Computed values

C2 Si1 W1 (R3m, no. 160), (11-20) slab, 7.8 Å film by GGA-PBE -> specific surface energy 1.91 J/m2
Ge3 N8 Si3 (R3, no. 146) by DFT-LDA -> unit cell dimension a 9.341 Å, unit-cell parameter c 5.736 Å
S8 Sn1 Ti2 Zr1 (P2, no. 3), 2D slab, 2 layers by HSE (remark: doubtful: the cells may differ in a second way, such as a distortion that only some of them made, so their differences needn't come from the stated change) -> computed minimum direct energy gap 1.271 eV
Ga1 N1, thin film exposing the (10-10) face, about 11 Å thick by HSE06@PBE -> VBM depth below vacuum 6.51 eV
Cs2PbSnCl6 (Fm-3m) by r²SCAN -> conduction-band effective mass 0.24 m_e
delta-GaSe (P63mc), sheet, 3 layers by HSE06@PBE -> VBM depth below vacuum 5.70 eV [experiment: GaSe (phase not stated): ionisation energy = 5.4 eV]
Cs2 F6 Ti1 (P-3m1, no. 164) by GGA-PBEsol -> maximum zone-centre vibrational frequency of the computational cell 577.3 cm-1
Ga1 Li1 Se2 (P-4m2, no. 115) by PBE0@PBE -> computed bandgap 2.93 eV [experiment: Ga1 Li1 Se2 (Pna21): band gap = 3.57 eV]